1. PbO, sheet, -1% biaxial strain in its plane: SevenNet-0 (machine-learned potential) E_strain 1.466 meV per atom, average in-plane stress (tensile positive) -0.585 N/m
2. cubic WO3 (Pm-3m), -1.2% uniaxial strain parallel to [111]: r2SCAN E_strain 1.313 meV per atom, uniaxial normal stress (compression negative) -2.382 GPa
3. Sb2SeTe2, sheet, biaxial in-plane strain ε = +0.5%: PET-MAD-S 1.6+D3(BJ) (machine-learned potential) E_strain 0.383 meV per atom, average in-plane stress (tensile positive) 0.393 N/m
4. monoclinic ordered Si0.5Ge0.375Sn0.125 (Pm), (100) biaxial strain, ε = +1.5%: PBE E_strain 5.266 meV per atom, average in-plane normal stress (+ tensile, − compressive) 2.397 GPa
5. monoclinic AlNbO4, -0.5% uniaxial strain parallel to [100]: PBE E_strain 0.223 meV per atom, uniaxial normal stress (compression negative) -1.056 GPa
6. rhombohedral CdSnO3 (R32), (11-20) biaxial strain, ε = +2%: MACE-MPA-0 (machine-learned potential) E_strain 5.958 meV per atom, average in-plane normal stress (+ tensile, − compressive) 3.500 GPa
7. trigonal FeNiTe2 (P-3m1), -4.5% equibiaxial strain in (10-10), other strain components zero: MACE-MPA-0 (machine-learned potential) E_strain 39.11 meV per atom, average in-plane normal stress (+ tensile, − compressive) -8.494 GPa
8. rhombohedral ordered Ga0.5Al1.5O3 (R-3), +1% uniaxial strain parallel to [11-20]: PBE E_strain 0.910 meV per atom, uniaxial normal stress (compression negative) 3.432 GPa
9. wurtzite InSb, +2.25% shear deformation between [1-100] and [11-20]: PBE+D3(BJ) E_strain 0.961 meV per atom, shear component of the stress tensor 0.406 GPa
10. tetragonal BaCdSb2 (I4/mmm), -4.5% equibiaxial strain in (001), other strain components zero: PBEsol E_strain 51.41 meV per atom, average in-plane normal stress (+ tensile, − compressive) -6.621 GPa
11. beta-Mg3As2, (10-10) biaxial strain, ε = -2%: PET-MAD-S 1.6+D3(BJ) (machine-learned potential) E_strain 5.601 meV per atom, average in-plane normal stress (+ tensile, − compressive) -2.187 GPa
12. rhombohedral NaInO2 (R-3m), (0001) biaxial strain, ε = +0.8%: revPBE+D3 E_strain 1.176 meV per atom, average in-plane normal stress (+ tensile, − compressive) 1.767 GPa
13. ZnSiN2 (P3m1), -0.75% biaxial strain in the (0001) plane: PBEsol E_strain 1.575 meV per atom, average in-plane normal stress (+ tensile, − compressive) -3.104 GPa
14. monoclinic Au3CuSn4 (P2/m), -2.4% equibiaxial strain in (010), other strain components zero: r2SCAN (remark: doubtful) E_strain 17.35 meV per atom
15. HfS2, sheet, uniaxially strained in-plane by +3%, normal to a shortest lattice vector: MACE-MPA-0 (machine-learned potential) E_strain 7.816 meV per atom, 2D uniaxial stress σ (positive in tension) 2.101 N/m
16. orthorhombic Fe2PtNi5 (Pmmm), (100) biaxial strain, ε = -3.6%: PBEsol (remark: doubtful) E_strain 32.47 meV per atom
17. CuAu-I-type GaAs0.5Sb0.5, +4.5% uniaxial strain parallel to [001]: MACE-MPA-0 (machine-learned potential) E_strain 8.161 meV per atom, uniaxial normal stress (compression negative) 2.261 GPa
18. 1T-SnSe2, (0001) biaxial strain, ε = +2%: vdW-DF E_strain 6.623 meV per atom, average in-plane normal stress (+ tensile, − compressive) 1.679 GPa
19. tetragonal K2TaNbO6 (P4mm), (001) biaxial strain, ε = -1%: SevenNet-l3i5 (machine-learned potential) E_strain 2.856 meV per atom, average in-plane normal stress (+ tensile, − compressive) -3.388 GPa
20. VSnS2Se2, sheet, ΔL/L0 = +1.5% along the in-plane direction orthogonal to a shortest lattice vector, other dimensions clamped: MACE-MPA-0 (machine-learned potential) E_strain 1.377 meV per atom, 2D uniaxial stress σ (positive in tension) 0.742 N/m
21. Sn3S4Se2, sheet, +1.5% uniaxial strain in its plane, at right angles to a shortest lattice vector, other dimensions held: PET-OMat-S (machine-learned potential) E_strain 1.723 meV per atom, 2D uniaxial stress σ (positive in tension) 0.893 N/m
22. WMo3Te8 (Pmm2), +4.5% shear strain between [010] and [001]: LDA E_strain 4.157 meV per atom, shear component of the stress tensor 1.140 GPa
23. rock-salt LiH, (111) biaxial strain, ε = -3.6%: PBEsol E_strain 7.221 meV per atom, average in-plane normal stress (+ tensile, − compressive) -4.377 GPa
24. monoclinic CuGaW2O8 (P2), (010) biaxial strain, ε = +1%: PBE E_strain 1.569 meV per atom, average in-plane normal stress (+ tensile, − compressive) 2.498 GPa